First-principles data

crystal; symmetry; system; functional; remark; result; observed
CdZnAl₄O₈; Cm; neutral oxygen vacancy (site 8 of 8), 28-site supercell, all Δμ = 0 relative to the elemental phases; LDA; doubtful: it includes the strain energy of another functional's geometry; formation energy 3.5 eV; -
Ga₂SeS; P3̄m1; -; HSE06@PBE; -; calculated minimum direct band gap 2.009 eV; -
1T-NiTe₂; -; (101̄0) face, 10.0 Å thick film; PBEsol; doubtful; electronic density of states near the Fermi level (within about 0.2 eV) 0.496 states/eV per atom; -
GeSi₅N₈; I4̄; neutral nitrogen vacancy (next to 3 Si), 28 atoms per supercell; PBE; -; "net spin magnetisation per cell 1 μB; largest atomic spin magnetic moment 0.183 μB"; -
Sr₂N; R3̄m; (112̄0) face, 9.5 Å thick film; LDA; doubtful: it includes the strain energy of another functional's geometry; γ_surf 0.9 J m-2; -
alpha-cristobalite SiO₂; P4₁2₁2; (001) face, 5.3 Å thick film; PBE+D3(BJ); -; VBM depth below vacuum 7.9 eV; SiO2 (amorphous): ionisation energy = 9.4 eV
Mg2Zn3S5; R3m; (11-20) surface, 5.8 Å film; PBEsol; -; E_vac − E_CBM 3.3 eV; -
Y₂AlGaO₆; R3̄; -; revPBE; doubtful: the cell and its end members may not have kept one structure; E_mix (ref. YAlO₃ and YGaO₃, both R3̄c) 1.808 meV atom⁻¹; -
SnPb2SeTe2; P-3m1; -; r2SCAN; -; "unit-cell edge length a 4.500 Å; unit-cell parameter c 11.01 Å; density 7.456 g/cm³; ⟨d_NN⟩ 3.146 Å; minimum distance between any two atoms 3.111 Å"; -
AgCuIn₂Te₄; I4̄; titanium dopant on an indium site (site 1 of 2), 1 out of 8; rev-vdW-DF2+U; -; "net spin magnetisation per cell 0.924 μB; largest atomic spin magnetic moment 0.744 μB"; -
HfGeO4; Cmmm; -; PBE; -; "unit-cell edge length a 6.580 Å; lattice constant b 6.716 Å; unit-cell parameter c 3.077 Å; density 7.696 g/cm³; ⟨d_NN⟩ 1.960 Å; minimum distance between any two atoms 1.915 Å"; -
FeCo₄; I4/mmm; -; SevenNet-0 (machine-learned potential); -; formation energy per atom 0.0 eV/atom; -
V₃MoCo₄Si₄; P4̄3m; -; PBE; -; formation energy per atom -0.5 eV/atom; -
Zr₂NbN₃; P3̄m1; (101̄0) face, 8.4 Å thick film; PBE; -; γ_surf 2.3 J m-2; -
CaAgAs; P6₃/mmc; (112̄0) face, 4.4 Å thick film; PBEsol; -; VBM depth below vacuum 4.1 eV; -
Ga₃AsSb₂; Imm2; (010) face, 19.3 Å thick film; PBE; -; VBM depth below vacuum 4.6 eV; -
In₂AlSb₃; I4̄m2; (100) face, 6.9 Å thick film; PBE; -; E_vac − E_CBM 4.5 eV; -
InGaAl₄Sb₆; P3m1; neutral aluminum-on-antimony antisite (site 4 of 6), 36-site supercell, all Δμ = 0 relative to the elemental phases; PET-OMat-S (machine-learned potential); -; formation energy 1.6 eV; -
Al₂AsBi; R3m; (112̄0) face, 8.6 Å thick film; PBEsol; -; E_vac − E_CBM 3.9 eV; -
GeSiN₂O; P2₁; (100) face, 9.7 Å thick film; HSE06@PBE; -; calculated VBM–CBM gap 4.2 eV; -
Li₃Zn₂SbO₆; C2/m; (010) face, 13.7 Å thick film; PBE0@PBE; -; E_vac − E_CBM 2.7 eV; -
BiSbTe₃; C2/m; -; GLLB-SC; -; hole effective mass (harmonic mean over directions) 0.144 m_0; BiSbTe3 (R-3m): hole mass = 0.14 m_e (single crystal, cyclotron mass, field normal to sample surface, p-type metallic sample, Shubnikov-de Haas oscillations)
GeSiO4; Pmn21; (100) surface, 4.1 Å film; SevenNet-l3i5 (machine-learned potential); -; γ_surf 1.9 J m-2; -
Li₄PH; C2/c; neutral phosphorus vacancy, 24 atoms per supercell; LDA; -; "calculated largest energy gap near the Fermi level 0.532 eV; calculated energy gap between occupied and unoccupied states 0.000 eV"; -
Li₄Mg₃Cd; R3̄m; -; r2SCAN; -; electronic density of states near the Fermi level (within about 0.4 eV) 0.358 states/eV per atom; -
ScGaN2; R-3m; neutral Ga vacancy, 28-atom cell; PBEsol; -; "average outward relaxation of the first-neighbor shell around the defect 0.146 Å; maximum host-atom displacement Δr_max 0.152 Å"; -
MgGeN₂; P3m1; (112̄0) face, 8.0 Å thick film; PBE+D3(BJ); -; E_vac − E_CBM 4.2 eV; -
C; Fd3̄m; (111) face, H-capped slab of thickness 12.3 Å; r2SCAN; -; VBM depth below vacuum 3.5 eV; -
CdGa₂S₄; C2; -; r2SCAN; -; "unit-cell edge length a 7.913 Å; lattice constant b 10.20 Å; unit-cell parameter c 5.595 Å; density 3.952 g/cm³; ⟨d_NN⟩ 2.322 Å; avg. distance from Ga to its 4 NNs 2.286 Å"; CdGa2S4 (defect chalcopyrite, I-4): density = 4.03 g/cm³
LaCu₂; P6/mmm; (112̄0) face, 4.3 Å thick film; PBEsol; -; γ_surf 1.3 J m-2; -
Cs₂HfS₃; P2₁/m; -; PBEsol; -; formation energy per atom -1.5 eV/atom; -
AuCu₃; R3̄m; (112̄0) face, 5.4 Å thick film; PBE; -; calculated VBM–CBM gap 0.0 eV; bulk AuCu3 (Fm-3m): band gap = 0 eV (a metal, no gap)